low-cristobalite SiO2(101) (single-silanol coverage: 4.9 nm⁻²), gain peak (mostly the umbrella of CH3 bonded to C) in the infrared difference spectrum (after less before, reacting groups only, field normal to the surface, 20 cm-1 line width) of the step O-SiMe3* + [AlMe2(OiPr)]2 → O-Al2Me3(OiPr)2* + SiMe4 (earlier: SiMe3(NMe2) binds at O-H and loses NMe2 as HNMe2), cell covering 1.6 square nanometres | r²SCAN+rVV10 (remark: not checked against measurements; the product may have lower forms) | IR intensity gain per cell, expressed as a single line of equal peak height: 16 km/mol